DFT results

HfFeGa in Amm2 | r2SCAN meta-GGA (remark: metallic, and in good metals electrons carry most of the heat) | ratio of bulk to shear moduli (K/G): 1.67 | speed of longitudinal sound waves: 4.78 km/s | transverse sound velocity: 2.76 km/s | average speed of sound: 3.06 km/s | TD: 366 K | theoretical minimum κL: 0.93 W/m-K
orthorhombic BaPtBi2 in Cmcm, No. 63 | r2SCAN+rVV10 | energy width ΔE of the hyperbolic window: 0.00 eV | avg. Im ε_inter for λ from 800 to 2500 nm: 27